First-principles data

When an O atom (bonded to 4 Zn; 2.55 Å from the defect) at an O vacancy with one H 2.7 Å away (charge -1; as H on metal; the missing O was bonded to 4 Zn; the metals nearest to the vacant site are Zn at 1.6 Å, Zn at 1.7 Å, Zn at 1.7 Å, Zn at 2.8 Å and Zn at 3.1 Å) in amorphous In-Zn oxide (In:Zn = 1:5) is calculated with LAK on r2SCAN geometries (remark: such values missed their lab check; a learned potential made the glass; metals trap two of the electrons, and in HSE06 such forms are almost never as stable as charge +1), the quadrupole coupling C_Q of ¹⁷O is 2.28 MHz.

We ran DFT-HSE06 on P on Mo's site in free-standing monolayer 2H-MoS2 (remark: such values missed their lab check) and found that its transition level above valence band (+1/0) is 0.30 eV, its transition level below conduction band (+1/0) is 1.92 eV, its transition level relative to the vacuum level (+1/0) is -6.07 eV, its transition level above valence band (0/-1) is 1.22 eV, its transition level below conduction band (0/-1) is 1.01 eV and its transition level relative to the vacuum level (0/-1) is -5.16 eV.

When Co_5/m-ZrO2(-111) (clean surface) (unreacted adsorbed state) is calculated with DFT-PBEsol (remark: the same calculation in r2SCAN+rVV10 missed its lab check; the flat form isn't level), the energy of the heaped or upright form less the flat-lying form is -0.22 eV.

When a surface Mo atom (bonded to 10 Mo, and to Cl and Si of the adsorbate; 0.1 Å above the adsorbate-free surface's top heavy atom; one of 2 alike) beside intact adsorbed SiCl2 on bare Mo(110) (coverage 0.89 per nm²) is calculated with r2SCAN on r2SCAN+rVV10 geometries (remark: at best metastable, as a reacted form is lower), the Bader charge of Mo (ground state) is 0.20 e, the Bader charge of Mo (with the core hole, counting its charge) is -0.26 e and the range of the initial-state Mo 3d5/2 shifts over the like atoms (highest less lowest) is 0.07 eV.

When the etch step (*Ge)2(*GeI)GeI → the surface without it + GeI2(g) (GeI2 leaving, with its neighbour's I; once the site has reacted with 1 I2) on adsorbate-free Ge(100)-p(2×2), buckled dimers (A = 1.28 nm² per surface cell) is calculated with rev-vdW-DF2//r2SCAN+rVV10 (remark: r2SCAN+rVV10 missed its lab check on desorption; for the first to leave a perfect terrace; its electronic state is in doubt), the reaction energy (to the separated products) is 3.34 eV.

When a pair made of a Cl-for-O substitution and a Be-for-Ga substitution (Cl(O)–Be(Ga)) in monoclinic Ga2O3 (charge +1, spin 1/2, on the Ga site with 4 O at a mean 1.84 Å and the O site with 3 Ga at a mean 1.91 Å, about C1 symmetry, nucleus: O with 1 Be at 1.68 Å and 2 Ga at 1.94 to 2.10 Å, with the most spin) is calculated with r2SCAN on HSE06 geometries (remark: in a test radical the isotropic part was over 25% off the all-electron value), the isotropic ¹⁷O hyperfine coupling a is -94.9 MHz and the axial ¹⁷O hyperfine coupling b (A∥ = a + 2b) is -91.0 MHz.

When the ligand transfer F* + Si(CH3)4 → CH3* + SiF(CH3)3, which hands CH3 to a top Pb atom (originally bonded to 7 F) on (111) surface of β-PbF2 (A = 1.35 nm² per surface cell) is calculated with ωB97M-V//r2SCAN+rVV10 (remark: not checked against measurements; a surface atom is also pulled from its site; may include a rearrangement of the surface), the reaction energy (from the separated reactants to the separated products) is 0.80 eV, the reaction energy (from the separated reactants to the adsorbed products, before desorption) is 0.24 eV and the desorption energy of the gaseous product is 0.56 eV.

When an In atom (bonded to 6 O at 2.06 to 2.46 Å) in amorphous InZnO_x (In/Zn = 5/1) (defect-free, melt-quenched sample 5) is calculated with LAK on r2SCAN geometries (remark: such values missed their lab check, which had only other elements; a learned potential made the glass), the quadrupole coupling C_Q of ¹¹⁵In is 167 MHz.

When Ir migration by the vacancy mechanism in TiN [Fm-3m] (on Ti's site, paired with a vacancy of Ti, rich limits set by the pure elements or spontaneous vacancies, ignoring other compounds) is calculated with PBEsol on r2SCAN geometries (remark: the same calculation in r2SCAN missed its lab check; diffusion in real samples may be far faster), the activation energy of diffusion with equilibrium vacancies (Ti-rich) is 6.00 eV and the activation energy of diffusion with equilibrium vacancies (N-rich) is 3.46 eV.

We ran G0W0@ωB97X-D3(BJ)//ωB97X-D3(BJ) on gaseous IrCl2 (name: iridium dichloride) (remark: not checked against measurements) and found that its binding energy of occupied level 13 (counted from the highest, with levels of like energy grouped) is 25.0 eV and its binding energy of occupied level 14 (counted from the highest, with levels of like energy grouped) is 25.7 eV.

We ran PBE0-D3(BJ)/SMD//B3LYP-D4 on the reaction of the OH⁻ anion with MoO2(OH)–OMoO2OH (model compound for MoO3) that cleaves the Mo–O linkage in water (cluster-continuum, 1 added explicit waters, etchant at 1 M, hydrolysis path) (remark: this method missed its lab check; includes the metal's uptake of water; the metal may hold too few waters; with so few waters the separated reactants lie too high, so the etchant seems too reactive; forms with a further bridge, which can be much lower, were left out) and found that its Gibbs energy of the reactant complex relative to the separated reactants (25 °C) is -120.1 kJ/mol, its Gibbs energy of the transition state relative to the separated reactants (Mo-O breaks, 25 °C) is -98.4 kJ/mol and its Gibbs energy of the product complex relative to the separated reactants (25 °C) is -112.7 kJ/mol.

When a substrate-free layer, 0.76 nm thick, parallel to the (111) plane of CoSi [P2_13] (12-layer film with dissimilar terminations: Co on top, cut 0.71 Å above the Si layer below it, 3 H/nm² ordered on the top surface, at 300 K with current in the [10-1] direction) is calculated with PBEsol on rescaled r2SCAN geometries (remark: not checked against measurements; functionals differ widely on its moments), the ballistic conductance per width (Fermi level shifted by -0.2 eV) is 2.92 G₀/nm, the ballistic conductance per width (Fermi level shifted by -0.1 eV) is 3.13 G₀/nm, the ballistic conductance per width (Fermi level shifted by +0.1 eV) is 2.23 G₀/nm and the ballistic conductance per width (Fermi level shifted by +0.2 eV) is 1.99 G₀/nm.